Computed values

formula  space group  theory  result
Zn3PtSr2(31-2) slab  Cm  r2SCAN  specific surface energy 0.7 J/m²
AlSe  P63/mmc  HSE06+D3  computed band-gap energy 1.6 eV